Calculated properties

Calculations on the neutral Mn_Ti defect in LiNbO3-type MnTiO3 (calculated in a cell of 40 atoms) with GGA-PBE yield a net spin magnetisation per cell of 3 Bohr magnetons and a maximum site-projected spin moment of 4.261 Bohr magnetons.
Calculations on Nb substituting for Hf in a sheet of HfNCl (1 in 8) with GGA-PBEsol (remark: doubtful) yield a net spin magnetisation per cell of 0.000 Bohr magnetons and a maximum site-projected spin moment of 0.000 Bohr magnetons.